{"formula": "barium manganese iron germanide (Ba2Mn3FeGe4)", "sg": "P4_2/nnm", "xc": "r2SCAN meta-GGA", "crystallographic density Dx [g/cm3]": 5.93, "ΔE vs. competing phases [meV atom⁻¹]": 50, "atomization energy per atom [eV per atom]": 3.81, "DOS(EF) [per eV per atom]": 0.30}